{"formula": "Fr2AsOF5", "sg": "I4mm", "case": "at 3 GPa", "xc": "r²SCAN", "electron effective mass m* [m₀]": 0.68}
{"formula": "Cs₄CdZnGe₂", "sg": "C2/m", "case": "+3% equibiaxial strain in (001)", "xc": "GGA-PBEsol", "remark": "doubtful: the gap is so narrow that the bands may be inverted", "electron effective mass m* [m₀]": 0.40}
{"formula": "Mg4HgPbSe4Te2", "sg": "Cm", "case": "+3% biaxial strain in the (010) plane", "xc": "GGA-PBEsol", "electron effective mass m* [m₀]": 0.22}
{"formula": "BiNbO₄", "sg": "I4₁/a", "xc": "r²SCAN", "electron effective mass m* [m₀]": 1.01}
{"formula": "Zn₃STe₂", "sg": "P3m1", "case": "ε_[1-100] = +1%, uniaxial", "xc": "GGA-PBEsol", "remark": "doubtful: the gap is so narrow that the bands may be inverted", "electron effective mass m* [m₀]": 0.11}
{"formula": "Rb2CaF2I2", "sg": "I4/mmm", "xc": "GGA-PBEsol", "electron effective mass m* [m₀]": 0.33}
{"formula": "Sr₂ZnNSb", "sg": "P2₁/m", "xc": "MGGAC", "electron effective mass m* [m₀]": 0.67}
{"formula": "C12H14N4O6Hg", "sg": "P-1", "xc": "r2SCAN+D3(BJ)", "electron effective mass m* [m₀]": 1.66}